| Compound | Symmetry | Case | Functional | Remark | Result |
|---|---|---|---|---|---|
| In₅NiPd₆(0 0 1) slab | Immm | 6.5 Å film | DFT (LDA) | - | N(E) within ~0.2 eV of EF 0.490 states/eV per atom |
| NaLaOsH6 | F-43m | - | PBE0 | - | theoretical largest spacing between adjacent energy levels near the Fermi level 4.471 eV; theoretical energy separation between the highest filled and lowest empty states 4.471 eV |
| Sc2SbS | R3m | neutral Sc vacancy (site 2 of 2), 28-atom cell, from the pure elements | LAK | doubtful: it includes the strain energy of another functional's geometry | defect formation enthalpy ΔHf 1.7 eV |
| Ag2Au6InSb | C2 | - | PET-OMat-S (machine-learned potential) | - | incompressibility 99 GPa |
| Mo₂NbSi₄V₃ | Amm2 | - | DFT (LDA) | doubtful: it includes the strain energy of another functional's geometry | E_f -0.5 eV per atom |
| Pd₂Zn₂Zr(1 0 0) slab | P4/mbm | 11.0 Å film | DFT-PBEsol | - | work function Φ 4.6 eV |
| CoMoNbTi(1 0 0) slab | Imm2 | 8.0 Å film | DFT-PBEsol | doubtful: the cells may differ in a second way, such as a distortion that only some of them made, so their differences needn't come from the stated change | DOS spin polarization near EF -5.73 %; maximum local spin moment 0.671 μB |
| D022 Al₃V | - | Ir(V) center, 1 in 9 | DFT-r2SCAN | - | energy of substitution -0.1 eV |